Computed values

SiO2/4H-SiC stack with (0001) and (000-1) interfaces, Si vacancy (charge +1; spin moment 1 μB; 6.4 Å into the 4H-SiC from the interface at the C face (000-1) of 4H-SiC; nearest its centre are C at 0.5 Å, C at 1.7 Å and C at 1.7 Å) in a stack | PBEsol on HSE06 geometries (remark: atoms' shifts narrowly missed their lab check; one small model of the interface; atoms move off their sites) | defect-induced initial-state C 1s core-level shift for one atom 0.5 Å from the defect center 2.75 eV | defect-induced C 1s XPS binding energy shift in the initial-state approximation for the one atom of the lower-valued of 2 types located 1.7 Å from the center of the defect 1.06 eV | average initial-state C 1s BE shift due to the defect for the 2 atoms in the higher-valued of 2 groups 1.7 Å from its center 1.15 eV | mean initial-state Si 2p core-level shift (CLS) in binding energy due to the defect for 5 atoms at 3.0 Å from its centre (lower in value of 2 inequivalent sets there) 0.41 eV | initial-state contribution to the defect-induced Si 2p binding-energy shift ΔEB of an individual atom 3.0 Å from the defect center (algebraically higher of 2 distinct shifts at that distance) 0.46 eV | defect-induced initial-state C 1s core-level shift for one atom 3.1 Å from the defect center 0.59 eV
(101) face of α-cristobalite (SiO2) bearing 4.9 single silanols (≡Si–OH) per square nanometre, reaction O-H* + BCl3 + NMe3 → O-BCl2* + NMe3·HCl (first ligand exchange), simulation cell of area 1.63 nm² | HSE06-D3(BJ)//r2SCAN+rVV10 (remark: not checked against measurements) | co-adsorption energy of both molecules before reaction, negative if bound -2.14 eV | ΔE_rxn (separated reactants → separated products, best site found) -1.42 eV
bare a-HfO2, surface O atom (bonded to 3 Hf, and to Hf of the adsorbate; 1.2 Å below the adsorbate-free surface's top heavy atom) beside reacted HfCl4 (split into Cl3Hf (on Hf and O) and Cl (on Hf)), adsorbate coverage of 0.84 per nm² | PBEsol ΔSCF on r2SCAN+rVV10 geometries (remark: its lab check passed, but had no case like this; one small patch, and a learned potential made the glass; other products may be lower) | O 1s BE (vs. E_vac of the adsorbate-free surface, one-point calibration to experiment) 536.13 eV | O 1s core-level shift with respect to the substrate line 0.35 eV
a-Ga2O3, 13 non-hydroxyl O atoms (those within 4 Å of the defect) at interstitial H (charge -1; as a hydroxyl; nearest metals Ga at 2.4 Å, Ga at 2.4 Å, Ga at 2.6 Å, Ga at 2.6 Å and Ga at 2.6 Å) | DFT-r2SCAN (remark: not checked against measurements; a learned potential made the glass; metals trap two of the electrons; includes a lasting rearrangement of the glass; without the cell's charged background, about 0.2 eV higher per unit of positive charge) | average initial-state O 1s core-level binding energy shift relative to the same atoms in the defect-free structure -0.09 eV
reaction Ru(C2H5)Cp(CO)2* → Ru(C2H5)(CO)2* + (Cp)* on Ru(10-15) precovered with 11.8 H per nm², A = 1.69 nm² | RPBE//rev-vdW-DF2 (remark: the barrier may be too high, as the path starts above the reactants' lowest state; DFT didn't follow the whole path) | apparent activation barrier, referenced to the gas-phase reactant 1.88 eV
reaction Ir(CH2CHCHCH2)(Cp)* → Ir(cyclo[CCHCHCHCH])(CH2CHCHCH2)* + H* on Ir(100) | harmonic transition-state theory on r2SCAN+rVV10//rev-vdW-DF2 (remark: the same calculation in rev-vdW-DF2 missed its lab check on barriers; an adsorbate's ring lies on the surface, and has nearly left its metal) | log10 of the site-normalized backward rate constant in s⁻¹ at unit coverages, 300 °C -32.9
a-HfOF2, ligand transfer F* + SiHCl(CH3)2 → Cl* + SiHF(CH3)2, which hands Cl to a top Hf atom (originally bonded to 6 F), cell area 1.39 nm² | transition-state theory on ωB97M-V//r2SCAN+rVV10 (remark: r2SCAN+rVV10 missed its lab check on barriers; a higher saddle may lie on the way; one site of one small amorphous model; the barrier may be largely the molecule's release from another site) | log10(rate/s⁻¹) per free site, from the gas at 1 Torr and 150 °C -1.0 | log10(rate/s⁻¹) per free site, from the gas at 1 Torr and 250 °C -0.8 | log10(rate/s⁻¹) per free site, from the gas at 1 Torr and 350 °C -0.6 | log10 of the rate coefficient in s⁻¹ for crossing the activation barrier from the adsorbed state, 150 °C -0.2 | log10 of the rate coefficient in s⁻¹ for crossing the activation barrier from the adsorbed state, 250 °C 2.1 | log10 of the rate coefficient in s⁻¹ for crossing the activation barrier from the adsorbed state, 350 °C 3.7
cubic BAs [F-43m], C on As's site next to a vacancy of B, charge -1, C3v symmetry, local vibrational mode: the highest of 5, 2-fold degenerate | HSE06 at r2SCAN's lattice (remark: the ground state's spin is unsure; another spin is lower in r2SCAN) | harmonic wavenumber for a supercell of 64 lattice sites with single-k-point sampling 900 cm⁻¹